ordered AlSb₀.₁₂₅As₀.₈₇₅ (F-43m, cubic), palladium substitutional on aluminum, ordered alloy, 16e site, 3 As + 1 Sb neighbours at a mean 2.49 Å, pure elements as reservoirs; rev-vdW-DF2 with HSE06 band edges (remark: a lower state may be missing; not checked against measurements); E_form (EF at midgap) 1.92 eV; q minimizing the formation energy E_f(q) at EF = Eg/2 above the VBM 0.00 e
β-Ga2O3 (C2/m) with Se on 1.11% of the O sites (6.3×10²⁰ cm⁻³), periodic array of neutral dopants, site beside 3 Ga (1 of them tetrahedral), at the undoped r2SCAN lattice, no spin-orbit coupling; TASK on r²SCAN geometries (remark: not checked against measurements); calculated average energy of the next-to-lowest dopant band within the band gap, referenced to the valence-band maximum 0.73 eV; calculated lower edge of the second-lowest in-gap impurity band relative to the valence band maximum 0.63 eV; calculated top of the second-lowest impurity-state band lying in the gap relative to the valence band maximum 0.85 eV; band filling of the second-lowest impurity band inside the gap 100 %; share on Se of the second-lowest impurity band in the gap 37 %; share on Se's neighbours of the second-lowest impurity band in the gap 8 %
a-In–Ga–Zn–O with cation ratio In:Ga:Zn = 5:1:3, In atom (bonded to 6 O at 2.10 to 2.33 Å), quenched structure 6, no defects; r²SCAN with semicore states (remark: such values missed their lab check, which had only other elements; a learned potential made the glass); ¹¹⁵In NQCC (C_Q) 189 MHz
atomic H adsorbed on Ru(10-15) precovered with 0.6 cymene per nm², 1.69 nm² cell, cymene: p-cymene; rev-vdW-DF2 (remark: this method missed its lab check on clean surfaces; the search may have missed a lower arrangement of the layer; the clean surface's cell may differ in width); adsorption energy relative to that on the clean surface (positive = destabilized) -0.07 eV
β-Si3N4 (P63/m), Re on Si's site, charge +2, spin 1/2, about Cs symmetry, nucleus: N with 2 Si at 1.78 to 1.80 Å and 1 Re at 1.84 Å, 1.84 Å from the atom with the most spin, mean of 2 alike; hybrid DFT (HSE06); p-projected spin magnetization within the atom's PAW sphere -0.006 electrons
clean Mo(110) surface, band of the rock of CH3 bonded to In and Mo (mixed with the Mo-C stretch of CH3 bonded to In and Mo; the lower in wavenumber of 2 such; one mode per cell) at the reacting site after the step InMe3 → InMe2* + Me*, lateral cell size 1.1 nm²; DFT (PBEsol) (remark: such values missed their lab check in r2SCAN+rVV10; the product may have lower forms); harmonic wavenumber 621 1/cm
bare silicon (001) surface with a 2×1 reconstruction, band of the symmetric Si-Cl stretch of Cl bonded to Si (one mode per cell) at the reacting site after the step SiCl2(g) → SiCl2* (at neighbouring atoms of two dimers in one row (bare Ge and bare Ge)), lateral cell size 2.4 nm²; r²SCAN+rVV10 (remark: not checked against measurements; the product may have lower forms); integrated IR absorption intensity per cell, polarised along the surface normal 48 km/mol
polar o-ZrO₂ co-doped on the cation sublattice with Sr (3.12%) and W (3.12%), zero external stress, single Zr₃₀SrWO₆₄ SQS cell, concerted ferroelectric switching via tetragonal geometry; r²SCAN+rVV10 (remark: this method missed its lab check; real films switch at far lower fields); intrinsic coercive field for forward switching, from the steepest slope of the energy path 9.3 MV/cm; theoretical intrinsic coercivity from the steepest slope of the polarization-reversal path, backward 7.0 MV/cm
NiSi (Pnma), Sb on Si's site, rich limits set by the pure elements or spontaneous vacancies, ignoring other compounds; DFT (r2SCAN) (remark: not checked against measurements); defect formation energy of dissolved Sb, Ni-rich chemical potentials, bulk Sb reference 0.75 eV; defect formation energy of dissolved Sb, Si-rich chemical potentials, bulk Sb reference 1.70 eV
HfO₂:Be (Pca2₁, 3.12% cation-site substitution, 1.56% of O sites vacant for charge balance), epitaxial constraint: polar phase (001), biaxial strain 0%, orientation of lowest energy for this phase, 1 SQS, Hf₃₁BeO₆₃; HSE06 on r²SCAN+rVV10 geometries (remark: not checked against measurements); calculated Eg (counting any defect levels) 5.43 eV
clean ZrN(100), ordered monolayer of the carboxylic acid C11H5F17O2 (R-COOH → RCOO* + ½ H2, R = 1H,1H,2H,2H-perfluorodecyl), Γ = 3.18 molecules nm⁻², 2/cell; optB88-vdW on rev-vdW-DF2 geometries (remark: not checked against measurements; noisy by about 0.05 eV); work function of the bare surface 2.70 eV
the gas-phase ligand exchange In(C2H5)(CH3)2 + Zn(C2H5)2 → In(C2H5)2(CH3) + Zn(C2H5)(CH3); PW6B95-D3(BJ)//ωB97X-D3(BJ) (remark: not checked against measurements); enthalpy of reaction at 298 K -4.3 kJ mol⁻¹
anatase titanium dioxide (I4₁/amd, tetragonal), cobalt substitutional on titanium, charge +2, spin 3/2, about C1 symmetry, nucleus: O with 1 Co at 1.83 Å and 2 Ti at 2.16 to 2.32 Å, 1.83 Å from the atom with the most spin; hybrid DFT (HSE06) (remark: a lower, rearranged state exists); p-projected spin magnetization within the atom's PAW sphere 0.693 electrons
corundum (alumina), pair made of an yttrium substitutional on aluminum and an oxygen vacancy defect, μ_tot(q = 0) = 0 μB, μ_tot(q = -1) = 1 μB; DD-r²SCAN (remark: such values missed their lab check); Franck–Condon shift dFC in charge state 0, from the geometry of charge state -1 1.31 eV; Huang–Rhys S of the final charge state 0 after a vertical transition at the geometry of charge state -1 23; energy of the effective phonon mode at charge 0, 1D configuration coordinate for the 0/-1 transition 46 meV; Franck–Condon shift dFC in charge state -1, from the geometry of charge state 0 1.35 eV; Huang–Rhys S of the final charge state -1 after a vertical transition at the geometry of charge state 0 24; energy of the effective phonon mode at charge -1, 1D configuration coordinate for the 0/-1 transition 48 meV
the first transition state in the aqueous cleavage of the Si-O bond of Si(OH)3-OH by water (helped by NH4⁺), 3 further explicit waters, etchant at 1 mol/L, associative path; at this point: Si-O forms and H transfer; B3LYP-D4/C-PCM; d(Si–O) for the bond to the leaving group 1.688 Å; unsigned wavenumber of the imaginary mode 352 1/cm; r(Si–O, forming) 1.875 Å; forming bond–leaving group bond angle 85 degrees
HF₂⁻ attack on a TaO(OH)₂-OTaO(OH)₂ cluster representing Ta₂O₅ with Ta–O bond rupture in aqueous medium, 2 additional explicit waters, etchant concentration 1 mol/L, via initial coordination of the entering group to the metal; ωB97M-V/C-PCM//B3LYP-D4 (remark: this method missed its lab check; the metal has fewer neighbors than in many solids, so may react far more easily than its film; the metal may hold too few waters; ωB97M-V's barriers on metals are below measured ones; forms with a further bridge, which can be much lower, were left out); maximum Gibbs energy rise from the reactants or any minimum to a later transition state at 25 °C 89.4 kJ mol⁻¹; log10 of the pseudo-first-order Eyring rate constant per bond in s⁻¹ at 25 °C and 1 mol/L etchant -2.9
the reaction CHCHCCHCHC* → CHCHCCH* + CHC* on Rh(100); r²SCAN+rVV10//rev-vdW-DF2 (remark: the same calculation in rev-vdW-DF2 missed its lab check); transition-state energy relative to the adsorbed reactant 1.00 eV
amorphous In-Ga-Zn oxide (In:Ga:Zn = 1:1:4), O atom (bonded to 1 Ga and 3 Zn; 2.84 Å from the defect) at an O vacancy with one H 2.1 Å away (charge -1; as H on metal; the missing O was bonded to 1 Ga and 2 Zn; the metals nearest to the vacant site are Ga at 1.5 Å, Zn at 1.6 Å, Zn at 1.9 Å, Ga at 3.3 Å and Zn at 3.4 Å); LAK on r²SCAN geometries (remark: such values missed their lab check; a learned potential made the glass; it may ionize in a larger cell; metals trap two of the electrons, and in HSE06 such forms are almost never as stable as charge +1); ¹⁷O quadrupole coupling constant (C_Q) 1.74 MHz
homogeneous gas-phase protolytic reaction between TiF₄ and HBr producing TiBrF₃ and HF; transition-state theory with Eckart tunneling on ωB97M-V//ωB97X-D3(BJ) (remark: this method missed its lab check on rates); log10 of the high-pressure-limit rate constant (cm³ molecule⁻¹ s⁻¹) at 100 °C -20.6; log10 of the high-pressure-limit rate constant (cm³ molecule⁻¹ s⁻¹) at 200 °C -18.9; log10 of the high-pressure-limit rate constant (cm³ molecule⁻¹ s⁻¹) at 300 °C -17.8; log10 of the high-pressure-limit rate constant (cm³ molecule⁻¹ s⁻¹) at 400 °C -17.0
first transition state in the aqueous oxidation of the Si-H bond of SiF3-H by H2O2 with HCl, 3 further explicit waters, etchant at 1 mol/L, its parts already together, multistep oxidation; at this point: Si-O forms and H transfer; B3LYP-D4/C-PCM; d(Si–H) for the bond to the leaving group 1.458 Å; unsigned wavenumber of the imaginary mode 205 1/cm; r(Si–O, forming) 2.014 Å; forming bond–leaving group bond angle 84 degrees
a-In–Ga–Zn–O with cation ratio In:Ga:Zn = 10:1:1, Zn atom (neighbours O at 2.02, 2.05, 2.07, 2.11 and 2.42 Å; H at 1.85 Å; nearest metal Ga at 2.82 Å; 1.85 Å from the defect) at interstitial H (charge -1; as H on metal; nearest metals Zn at 1.9 Å, Ga at 2.0 Å, In at 2.1 Å, In at 3.1 Å and In at 3.1 Å); LAK on r²SCAN geometries (remark: such values missed their lab check; a learned potential made the glass; usually not the lowest form at this charge); zinc-67 quadrupolar coupling C_Q 17.6 MHz; EFG tensor asymmetry 0.67
ordered Ga₀.₇₅Al₀.₂₅P (P-43m, cubic), selenium substitutional on phosphorus, ordered phase of the alloy; hybrid DFT (HSE06) (remark: a less sure level; may be too deep; this method missed its lab check); transition level ε(0/+1) measured from the VBM 2.15 eV; donor ionization energy (0/+1) 0.14 eV
(Ge, Ce):Hf₀.₅Zr₀.₅O₂, antipolar orthorhombic Pbca, Ge/(all cations) = 3.12%, Ce/(all cations) = 3.12%, zero pressure, one Hf₁₅Zr₁₅GeCeO₆₄ SQS; DFT (LDA) (remark: not checked against measurements); energy relative to the polar o-phase (Pca2_1) -1.4 meV per formula unit
amorphous In-Ga oxide (In:Ga = 3:1), In atom (bonded to 5 O at 2.06 to 2.23 Å), defect-free, quenched sample 6; LAK on r²SCAN geometries (remark: such values missed their lab check, which had only other elements; a learned potential made the glass); ¹¹⁵In NQCC (C_Q) -242 MHz